Simulation summary

MnFe3 [R-3m] by GGA-PBE (remark: doubtful: it includes the strain energy of another functional's geometry) => E_f 0.1 eV atom⁻¹
Sr2Mg3As2O2 [I4/mmm] by GGA-PBEsol => bulk elastic modulus 65 GPa